DFT results

Within vdW-DF-cx, Ru₄Pt (Immm, No. 71) (with the lattice vectors of Ru₄Ni) is found to have a density of states N(E) averaged over approximately EF ± 0.2 eV of 0.817 states/eV per atom.

Within r2SCAN, Cu₂AgIn₄ (R3̄m, No. 166) is found to have a density of states N(E) averaged over approximately EF ± 0.2 eV of 0.346 states/eV per atom, a polycrystalline shear modulus in the Voigt-Reuss-Hill approximation of 26.52 GPa, a Young's modulus E in the Hill approximation of 70.72 GPa, a stiffness matrix element C11 of 98.65 GPa, a stiffness matrix element C12 of 57.75 GPa and a stiffness matrix element C13 of 50.70 GPa.